{"formula": "RhSi", "sg": "P213", "case": "interstitial C", "xc": "r2SCAN + defect scattering theory", "remark": "not checked against measurements; only the initial slope, as a whole at.% may add far less; may not be converged with the cell's size", "residual resistivity per atomic percent in the dilute limit [μΩ cm per at.%]": 248}
{"formula": "Ni1 Si1", "sg": "Pnma, #62", "case": "bound He–vacancy pair, with the vacancy on the Ni site,", "xc": "PBEsol on rescaled r2SCAN geometries", "remark": "not checked against measurements", "log10 of the vacancy concentration per host atom required to trap 50% of the He at 100 °C": -22.7, "log10 of the vacancy concentration per host atom required to trap 50% of the He at 400 °C": -12.8, "log10 of the vacancy concentration per host atom required to trap 50% of the He at 800 °C": -8.2}
{"formula": "OH-covered monoclinic HfO2(-111) (2.3 terminal OH nm⁻², 2.3 bridging OH nm⁻²)", "case": "band of the C-F stretch of CF bonded to C and two F (mixed with the skeletal bend at C bonded to C and three F; one mode per cell) at the reacting site after the step OH* + CF3COOH → O2CCF3* + H2O, 1.3 nm² cell", "xc": "DFT (PBEsol)", "remark": "the product may have lower forms", "mean length of the bonds involved in the stretch [Å]": 1.341}
{"formula": "interstitial Ge in amorphous Al2O3", "case": "Fermi level at mid-gap", "xc": "r2SCAN+rVV10 on r2SCAN geometries", "remark": "not checked against measurements; a learned potential made the glass", "energetically favoured charge state [e]": 2}
{"formula": "one N atom replacing one O atom in a-In2O3", "case": "at an O site originally bonded to In at 2.12 Å, In at 2.15 Å, In at 2.17 Å, In at 2.47 Å", "xc": "HISS", "remark": "a learned potential made the glass; not checked against measurements, and a related check on crystals missed; one site in one model", "reaction energy for filling the oxygen vacancy with ½N2 (charge state 0 → -1, Fermi level at the CBM, negative if favorable) [eV]": 0.34, "reaction energy for filling the oxygen vacancy with ½N2 (charge state +2 → -1, Fermi level at the CBM, negative if favorable) [eV]": 0.52}
{"formula": "amorphous SiOₓ with x = 1.5 (modelled as Si44O66)", "case": "one H2 molecule", "xc": "transition-state theory on PBE0-D3(BJ) on r2SCAN+rVV10 geometries", "remark": "not checked against measurements; the glass is a bond-switching model; uncertain by an order of magnitude or more; a real film may be far more permeable", "median log10 gas permeability over 5 cells (mol·m⁻¹·s⁻¹·Pa⁻¹, dilute limit, 25 °C)": -19.2, "median log10 gas permeability over 5 cells (mol·m⁻¹·s⁻¹·Pa⁻¹, dilute limit, 200 °C)": -16.8, "median log10 gas permeability over 5 cells (mol·m⁻¹·s⁻¹·Pa⁻¹, dilute limit, 400 °C)": -15.6, "median log10 gas permeability over 5 cells (mol·m⁻¹·s⁻¹·Pa⁻¹, dilute limit, 900 °C)": -14.3}
{"formula": "gaseous H2S⁺", "case": "doublet, cation of: hydrogen sulfide", "xc": "ωB97X-D3(BJ)", "ω_1 (harmonic, 3 modes in ascending order) [cm^-1]": 1199, "ω_2 (harmonic, 3 modes in ascending order) [cm^-1]": 2640, "ω_3 (harmonic, 3 modes in ascending order) [cm^-1]": 2643}
{"formula": "the reaction Ru(dmbd)(CO)3* → Ru(CH3C(CH)C(CH2)CH3)(CO)3* + H* on Ru(0001) precovered with 7.5 O per nm²", "case": "1.59 nm² cell, dmbd: 2,3-dimethylbutadiene", "xc": "harmonic transition-state theory on r2SCAN+rVV10//rev-vdW-DF2", "remark": "the same calculation in rev-vdW-DF2 missed its lab check on clean surfaces' barriers; an adsorbed state may be short-lived; may be too fast, as any rise to the separated fragments isn't counted", "log10 k_fwd (s⁻¹) at 200 °C": 3.8, "log10 k_fwd (s⁻¹) at 300 °C": 5.6, "log10 k_fwd (s⁻¹) at 400 °C": 6.8}
{"formula": "amorphous Si3N4 with NH2 and NH surface densities of 4.3 and 4.3 nm⁻², respectively", "case": "O atom (in C2F3O2; bonded to C, and to Si of the surface) of reacted CF3COOH (split into C2F3O2 (on Si) and H (on N)), coverage 0.86 per nm²", "xc": "r2SCAN ΔSCF on r2SCAN+rVV10 geometries", "remark": "its lab check passed, but had no case like this; one small patch, and a learned potential made the glass; the surface is metastable, as it has a lower form; other products may be lower", "O 1s core ionization energy (relative to the vacuum level of the surface with no adsorbate, calibrated using one experimental peak) [eV]": 537.77}
{"formula": "single Cl atom on a pristine freestanding h-BN monolayer", "xc": "transition-state theory on HSE06-D3(BJ) on r2SCAN+rVV10 geometries", "remark": "not checked against measurements; bonds of the sheet break open; the atom probably desorbs more easily than it passes; rough, by a factor of ten or more; no tunnelling", "lg(k_cross/s⁻¹) for the barrier through the sheet (from the landing site, 25 °C)": -152.8, "lg(k_cross/s⁻¹) for the barrier through the sheet (from the landing site, 400 °C)": -61.5}
{"formula": "Au3 Sr7", "sg": "P6_3mc, #186", "case": "r2SCAN structure", "xc": "r2SCAN + SOC", "ballistic-limit conductance per cross-sectional area, current crossing the (0001) plane [×10¹⁵ S/m²]": 0.180, "ballistic-limit conductance per cross-sectional area, current crossing the (10-10) plane [×10¹⁵ S/m²]": 0.165, "ballistic-limit conductance per cross-sectional area, current crossing the (11-20) plane [×10¹⁵ S/m²]": 0.167, "ballistic-limit conductance per cross-sectional area, current crossing the (10-11) plane [×10¹⁵ S/m²]": 0.173}
{"formula": "gas-phase dissociative ionization e⁻ + GeMe3(dmae) → GeMe2(dmae)⁺ + CH3 + 2 e⁻", "case": "dmae: 2-dimethylaminoethoxo", "xc": "r2SCAN-D4//ωB97X-D3(BJ)", "remark": "not checked against measurements", "0 K thermochemical limit for the reaction [eV]": 7.59}
{"formula": "wurtzite GaN", "case": "gallium–nitrogen divacancy, charge 0, atom: Ga with 3 N at 1.86 to 1.88 Å, 2.3 Å from the defect", "xc": "r2SCAN ΔSCF", "remark": "such values missed their lab check, which had only other elements; less sure, as charge may have moved towards the hole", "Ga 2p XPS chemical shift relative to the defect-free host [eV]": 1.00, "final-state term of the Ga 2p CLS (referenced to the defect-free bulk) [eV]": -0.18}
{"formula": "missing O atom near the interface of SiO2 with 4H-SiC(11-20)", "case": "1.7 Å into the amorphous SiO2 from interface 2, at a site bonded to 2 Si, Fermi level at the VBM of 4H-SiC, against O2 molecules", "xc": "r2SCAN meta-GGA", "remark": "one site in one model; not checked against measurements", "formation energy, charge state 0 [eV]": 5.71, "formation energy, charge state -1 [eV]": 8.64}
{"formula": "dissociative electron attachment to gas-phase TiF2(OH)2 yielding F⁻ and TiF(OH)2", "xc": "r2SCAN-D4//ωB97X-D3(BJ)", "remark": "not checked against measurements", "0 K thermochemical limit for the reaction [eV]": 2.75}
{"formula": "gas-phase reaction Zn(NHMe)2 → Zn(NHMe) + NHMe", "xc": "PBE0-D3(BJ)", "Zn-N bond distance to the departing ligand in the reactant complex [Å]": 1.788, "total Wiberg-Mayer bond order to the dissociating ligand": 0.56, "relaxed bond force constant k_relaxed for the bond that dissociates [N/m]": 320, "Bader charge of the leaving ligand in the reactant [e]": -0.53, "electronic dissociation energy with fragments kept at their geometries in the reactant [kJ mol⁻¹]": 324}
{"formula": "gas-phase ion-pair formation e⁻ + SnCl2(NEt2) → SnCl2⁻ + NEt2⁺ (rearranged) + e⁻", "xc": "r2SCAN-D4//ωB97X-D3(BJ)", "remark": "not checked against measurements", "0 K thermochemical limit for the reaction [eV]": 4.68}
{"formula": "gaseous Rh(CO)(N2)⁺", "case": "triplet, cation of: carbonyl(dinitrogen)rhodium", "xc": "ωB97X-D3(BJ)", "Hirshfeld charge on Rh [e]": 0.64, "net Hirshfeld charge on coordinated CO [e]": 0.18, "Hirshfeld charge on the dinitrogen ligand [e]": 0.18, "Hirshfeld atomic spin population of rhodium": 1.94, "spin population (Hirshfeld) of coordinated CO": 0.04, "Hirshfeld spin population on the dinitrogen ligand": 0.02}
{"formula": "N-adsorbed Ir(111) (θ = 3.9 N/nm², initially adsorbate-free surface)", "case": "reaction 1/2 N2(g) → N(surface), 0.76 nm² cell", "xc": "r2SCAN+rVV10", "remark": "this method missed its lab check", "cumulative average reaction energy up to this coverage, starting from zero [eV]": -0.25, "ΔE_r averaged over the coverage interval starting at 1.3 nm⁻² and ending at this coverage [eV]": -0.18}
{"formula": "monoclinic (P21/c) HfO2 with Yb on 6.25% of the cation sites and compensating vacancies on 1.56% of the O sites", "case": "stress-free, one quasi-random Hf30Yb2O63 cell", "xc": "r2SCAN+rVV10", "remark": "not checked against measurements", "bulk modulus (Voigt–Reuss–Hill average) [GPa]": 191, "polycrystalline shear modulus in the Hill approximation [GPa]": 100}
{"formula": "amorphous Ga-Zn oxide (Ga:Zn = 5:1)", "case": "O atom (bonded to 3 Ga; 3.96 Å from the defect) at an O vacancy (charge 0; the missing O was bonded to 2 Ga and 2 Zn; nearest metals Zn at 1.6 Å, Ga at 1.6 Å, Zn at 2.2 Å, Ga at 2.3 Å and Ga at 3.2 Å)", "xc": "r2SCAN meta-GGA", "remark": "such values missed their lab check; a learned potential made the glass", "¹⁷O quadrupole coupling constant (C_Q) [MHz]": 5.78, "η_Q": 0.82}
{"formula": "clean monoclinic ZrO2(001) substrate after H2S adsorption", "case": "coverage 0.93 per nm², intact", "xc": "HSE06-D3//r2SCAN+rVV10", "remark": "not checked against measurements; the surface is metastable, as it has a lower form; at best metastable, as a reacted form is lower in r2SCAN+rVV10", "adsorbate binding energy E_b (more negative = stronger binding) [eV]": -1.04}
{"formula": "+2 charge state of the peroxide created when holes self-trap in amorphous 10:1:1 In-Ga-Zn oxide", "case": "on atoms within a few Å of an O site at the top of the valence band, originally bonded to In at 2.04 Å, In at 2.06 Å, In at 2.11 Å", "xc": "HSE06 hybrid DFT", "remark": "a learned potential made the glass; not checked against measurements, and a related check on crystals missed; a single hole may be bound too weakly; one site in one model", "defect correlation energy U_eff [eV]": -0.91}
{"formula": "one F atom replacing one O atom in a-InGaZnO4", "case": "at an O site originally bonded to Zn at 1.97 Å, In at 2.06 Å, In at 2.20 Å, In at 2.21 Å", "xc": "HSE06 (relaxed in HSE06)", "remark": "a learned potential made the glass; not checked against measurements; one site in one model", "reaction energy for filling the oxygen vacancy with ½F2 (charge state 0 → +1, Fermi level at the CBM, negative if favorable) [eV]": -3.44, "reaction energy for filling the oxygen vacancy with ½F2 (charge state +2 → +1, Fermi level at the CBM, negative if favorable) [eV]": -3.97}